Computed values

Formula, Space group, Case, Method, Result
Zr4GaSnC2, No. 187, "(11-20) surface plane, 8.3 Å film", DFT (PBEsol), work function 3.25 eV
WRh7, No. 225, "neutral B in an interstitial position (B_i), 32-atom cell", HSE06 hybrid DFT, "near-Fermi-level density of states (DOS, window half-width ≈ 0.4 eV) 0.670 states/eV per atom"
V5W2Cr, No. 139, "(100) surface plane, 6.3 Å film", r2SCAN meta-GGA, mean nearest-neighbor separation 2.540 Å; distance between the top and bottom atomic planes of the slab 4.249 Å; shortest nearest-neighbor distance 2.446 Å
Y3RuIn3Ge2, P-62m, "(10-10) surface, 6.3 Å film", r2SCAN meta-GGA, mean nearest-neighbor separation 2.835 Å; distance between the top and bottom atomic planes of the slab 4.852 Å; shortest nearest-neighbor distance 2.748 Å